compound; symmetry; case; theory; remark; result; measured
(11-20) trigonal Ag4CuIn surface; P3m1, No. 156; 7.3 Å film; PBEsol; -; density of states within about 0.2 eV of the Fermi level 0.370 states/eV per atom; -
tetragonal AgRh2Zn3; P4/mmm, No. 123; -; HSE06; -; density of states within about 0.4 eV of the Fermi level 0.204 states/eV per atom; -
tetragonal BiNOTh2; I-4m2, No. 119; -; PBEsol; without LO-TO splitting; highest zone-center phonon 478 cm⁻¹; -
(0 0 1) cubic AtTl surface; Fm-3m, No. 225; 7.0 Å film; HSE06; doubtful: the k-points may have missed a band edge, or a crossing of bands; computed smallest direct gap 2.933 eV; -
La2MnRh4Ge3; P-4m2; neutral La vacancy, 30-atom cell, from the pure elements; PBEsol; not the ground state; formation energy 4.32 eV; -
(1 0 0) tetragonal AlCa6Zn surface; I4/mmm, No. 139; 7.9 Å film; PET-OMat-S (machine-learned potential); -; surface energy 0.47 J/m²; -
tetragonal AgAlGeSe4; I-4, No. 82; chlorine incorporated on the selenium sublattice, 1 in 20; r2SCAN; -; "net spin moment of the cell 1 μB; largest spin moment on one atom 0.238 μB"; -
D022 VPt3; I4/mmm; -; SCAN+rVV10; -; "density of states within about 0.4 eV of the Fermi level 0.848 states/eV per atom; spin polarisation near the Fermi level 30.60 %; largest spin moment on one atom 1.166 μB"; VPt3 (phase not stated): ordered moment 1 μB (for V, 1.7 K, atomically ordered)